[BEEF-vdW] In3AlSb4 (space group Pm): volume = 35.6 Å³ per atom